Simulation summary

formula; case; method; remark; result
hexagonal gallium mononitride; fluorine-vacancy pair (F_N–V_Ga), charge +2, spin 3/2, about Cs symmetry, nucleus: Ga with 4 N at 1.93 to 1.94 Å, 1.94 Å from the atom with the most spin, mean of 2 alike; DFT-HSE06; "a state with opposed spins is lower; the ground state is unsure; the isotropic part lacks core polarization"; "principal ⁶⁹Ga hyperfine value (smallest in size) -30.6 MHz; principal ⁶⁹Ga hyperfine value (middle in size) -33.6 MHz; principal ⁶⁹Ga hyperfine value (largest in size) -34.6 MHz"
a-SiO2 with an OH site density of 4.1 sites/nm²; "reaction Ru(dmbd)(CO)3 → Ru(dmbd)(CO)2* + CO (Ru(dmbd)(CO)3 = tricarbonyl(2,3-dimethylbutadiene)ruthenium) at a full inhibitor layer of trimethoxy(propyl)silane (bound by Si(nPr)(OMe)3 + H* → SiC5H13O2* + CH4O; 2.8 per nm²), less one molecule per cell,, 1.45 nm² periodic slab model"; ωB97M-V//r²SCAN+rVV10; "not checked against measurements; from a constrained structure, not a true saddle; one patch of a glass that a learned potential made; the products lie above the transition state; the slab has a lower form"; transition-state energy (relative to the separated reactants) 1.01 eV